HSE06 gives Ag incorporated on the Al sublattice in Al7 B1 N8 [Cm] (an ordered alloy, on the 4b site with 4 N neighbours at a mean 1.90 Å) a d_min(Ag–N), q = +3 of 2.08 Å, a displacement of Ag from the lattice site in charge state +3 of 0.49 Å, a d_min(Ag–N), q = +2 of 2.09 Å, a displacement of Ag from the lattice site in charge state +2 of 0.29 Å, a d_min(Ag–N), q = 0 of 2.10 Å and a displacement of Ag from the lattice site in charge state 0 of 0.23 Å.